Calculated properties

[r2SCAN+rVV10 with HSE06 band edges] rhombohedral NiS(11-20) on an orthorhombic PbZrO3(011) substrate (remark: this method failed a lab check: a barrier's change between two metals on one substrate): electron Schottky barrier = 1.87 eV, hole Schottky barrier = 1.66 eV
[r2SCAN with HSE06 band edges] Ca/ZnTe(001) (remark: this method failed a lab check: a barrier's change between two contacts on one III–V crystal; this method failed a lab check: a barrier's change between two nitrides or other such compounds on Si or Ge): electron Schottky barrier = 0.444 eV, hole Schottky barrier = 1.52 eV
[r2SCAN with HSE06 band edges] TiGe2/AlAs(001) (remark: this method failed a lab check: a barrier's change between two contacts on one III–V crystal; this method failed a lab check: a barrier's change between two nitrides or other such compounds on Si or Ge): electron Schottky barrier = 0.860 eV, hole Schottky barrier = 1.13 eV
[r2SCAN+rVV10 with HSE06 band edges] Im-3m Ta(100) on Pnma SrY2O4(001) (remark: this method failed a lab check: a barrier's change between two metals on one substrate): electron Schottky barrier = 0.795 eV, hole Schottky barrier = 4.51 eV
[r2SCAN+rVV10 with HSE06 band edges] δ-NbN(100) on a tetragonal Sr4As2O(001) substrate (remark: this method failed a lab check: a barrier's change between two metals on one substrate): electron Schottky barrier = 0.396 eV, hole Schottky barrier = 1.35 eV
[r2SCAN+rVV10 with HSE06 band edges] tetragonal Fe2B(101) on a tetragonal AlGaAs2(100) [zincblende (110)] substrate (remark: this method failed a lab check: a barrier's change between two metals on one substrate): electron Schottky barrier = 0.774 eV, hole Schottky barrier = 0.976 eV
[r2SCAN with HSE06 band edges] Au/BeTe(110) (remark: this method failed a lab check: a barrier's change between two contacts on one III–V crystal; this method failed a lab check: a barrier's change between two nitrides or other such compounds on Si or Ge): electron Schottky barrier = 1.67 eV, hole Schottky barrier = 0.743 eV
[r2SCAN with HSE06 band edges] Lu/In2AsP(001) (remark: this method failed a lab check: a barrier's change between two contacts on one III–V crystal; this method failed a lab check: a barrier's change between two nitrides or other such compounds on Si or Ge): electron Schottky barrier = -0.272 eV, hole Schottky barrier = 1.02 eV
[r2SCAN+rVV10 with HSE06 band edges] tetragonal HfSiS(001) on a tetragonal AlInP2(001) [zincblende (100)] substrate (remark: this method failed a lab check: a barrier's change between two metals on one substrate): electron Schottky barrier = 1.96 eV, hole Schottky barrier = 0.225 eV
[r2SCAN+rVV10 with HSE06 band edges] P63/mmc Mg(10-11) on P42/mnm MgF2(100), fit 2 (remark: this method failed a lab check: a barrier's change between two metals on one substrate): electron Schottky barrier = 1.84 eV, hole Schottky barrier = 7.79 eV
[r2SCAN+rVV10 with HSE06 band edges] 1L-WSi2N4/Sc(10-10) interface (remark: this method failed a lab check: a barrier's change between two contacts, against spectra): electron Schottky barrier = 0.0587 eV, hole Schottky barrier = 2.64 eV
[r2SCAN with HSE06 band edges] Ru/ZnS(001) (remark: this method failed a lab check: a barrier's change between two contacts on one III–V crystal; this method failed a lab check: a barrier's change between two nitrides or other such compounds on Si or Ge): electron Schottky barrier = 1.37 eV, hole Schottky barrier = 1.99 eV
[r2SCAN+rVV10 with HSE06 band edges] monoclinic TaTe2(20-1) on a wurtzite-derived Zn2PN3(100) substrate, fit 2 (remark: this method failed a lab check: a barrier's change between two metals on one substrate): electron Schottky barrier = 3.26 eV, hole Schottky barrier = 0.951 eV
[r2SCAN+rVV10 with HSE06 band edges] P4/mmm TiAl(101) on Pnma InSbS3(001) (remark: this method failed a lab check: a barrier's change between two metals on one substrate): electron Schottky barrier = 0.00672 eV, hole Schottky barrier = 2.15 eV
[r2SCAN+rVV10 with HSE06 band edges] Cu(001) on ZrO2(001) (baddeleyite structure): electron Schottky barrier = 1.18 eV; vs experiment: Cu on ZrO2: Schottky barrier for electrons 3.25 eV (ALD film on (100) Si, internal photoemission)
[r2SCAN+rVV10 with HSE06 band edges] Pm-3m TiRu(110) on F-43m ZnTe(110) (remark: this method failed a lab check: a barrier's change between two metals on one substrate): electron Schottky barrier = 0.391 eV, hole Schottky barrier = 1.64 eV
[r2SCAN+rVV10 with HSE06 band edges] fcc Ag(110) on a half-Heusler HoAuSn(110) substrate, fit 2 (remark: this method failed a lab check: a barrier's change between two metals on one substrate; 4f levels left out): electron Schottky barrier = 0.128 eV, hole Schottky barrier = -0.0876 eV
[r2SCAN with HSE06 band edges] PtSi/AlGaAs2(110) (remark: this method failed a lab check: a barrier's change between two contacts on one III–V crystal; this method failed a lab check: a barrier's change between two nitrides or other such compounds on Si or Ge): electron Schottky barrier = 0.981 eV, hole Schottky barrier = 0.758 eV
[r2SCAN+rVV10 with HSE06 band edges] 1L-GaS/Hf(0001) interface (remark: the sheet didn't stay whole; this method failed a lab check: a barrier's change between two contacts, against spectra): electron Schottky barrier = 1.51 eV, hole Schottky barrier = 1.77 eV
[r2SCAN+rVV10 with HSE06 band edges] C2/m NbAs2(20-1) on P63/mmc InSe(0001) (remark: this method failed a lab check: a barrier's change between two metals on one substrate): electron Schottky barrier = 0.218 eV, hole Schottky barrier = 0.904 eV
[r2SCAN+rVV10 with HSE06 band edges] δ-NbN(100) on an orthorhombic PtO2(110) substrate (remark: this method failed a lab check: a barrier's change between two metals on one substrate): electron Schottky barrier = 1.00 eV, hole Schottky barrier = 1.11 eV
[r2SCAN+rVV10 with HSE06 band edges] cubic TiRu(100) on a cubic KCl(100) substrate (remark: this method failed a lab check: a barrier's change between two metals on one substrate): electron Schottky barrier = 1.37 eV, hole Schottky barrier = 5.22 eV
[r2SCAN+rVV10 with HSE06 band edges] orthorhombic Nb2C(100) on a rhombohedral ScBO3(10-14) substrate (remark: this method failed a lab check: a barrier's change between two metals on one substrate): electron Schottky barrier = 1.40 eV, hole Schottky barrier = 4.92 eV
[r2SCAN+rVV10 with HSE06 band edges] Fm-3m Ag(100) on P-43m Cu3VSe4(100) (remark: this method failed a lab check: a barrier's change between two metals on one substrate): electron Schottky barrier = 0.672 eV, hole Schottky barrier = 1.02 eV
[r2SCAN with HSE06 band edges] Ca on AlSb(001) (remark: this method failed a lab check: a barrier's change between two contacts on one III–V crystal; this method failed a lab check: a barrier's change between two nitrides or other such compounds on Si or Ge): electron Schottky barrier = 0.476 eV, hole Schottky barrier = 1.10 eV
[r2SCAN+rVV10 with HSE06 band edges] fcc Au(100) on a tetragonal Ag2BaGeS4(001) substrate (remark: this method failed a lab check: a barrier's change between two metals on one substrate): electron Schottky barrier = 0.558 eV, hole Schottky barrier = 1.07 eV
[r2SCAN with HSE06 band edges] V/CdTe(001) (remark: this method failed a lab check: a barrier's change between two contacts on one III–V crystal; this method failed a lab check: a barrier's change between two nitrides or other such compounds on Si or Ge): electron Schottky barrier = 0.311 eV, hole Schottky barrier = 0.932 eV; vs experiment: V on CdTe: Schottky barrier for holes 1.07 eV
[r2SCAN+rVV10 with HSE06 band edges] Ag(111) on In2O3(110) (bixbyite structure): electron Schottky barrier = 0.187 eV; vs experiment: Ag on In2O3: Schottky barrier for electrons 0.22 eV (single crystal, melt-grown, cleaved in ultrahigh vacuum)
[r2SCAN+rVV10 with HSE06 band edges] Zn(0001) on AlF3(01−12) (rhombohedral trifluoride structure): electron Schottky barrier = 1.63 eV
[r2SCAN+rVV10 with HSE06 band edges] fluorite-type NiSi2(110) on a cubic ZnS(110) substrate (remark: this method failed a lab check: a barrier's change between two metals on one substrate): electron Schottky barrier = 1.20 eV, hole Schottky barrier = 2.20 eV
[r2SCAN+rVV10 with HSE06 band edges] cubic TiN(100) on a tetragonal CuGaS2(110) substrate (remark: this method failed a lab check: a barrier's change between two metals on one substrate): electron Schottky barrier = 1.10 eV, hole Schottky barrier = 1.09 eV
[r2SCAN with HSE06 band edges] Ir/GaAs(100) (remark: this method failed a lab check: a barrier's change between two contacts on one III–V crystal; this method failed a lab check: a barrier's change between two nitrides or other such compounds on Si or Ge): electron Schottky barrier = 0.742 eV, hole Schottky barrier = 0.483 eV; vs experiment: Ir on GaAs: Schottky barrier for electrons 0.91 eV (300 K, n-type, highest reported value)